PBEsol0 predicts that CdScAsSe (R3m) (on the lattice of CdYAsSe) has a calculated Eg of 2.77 eV.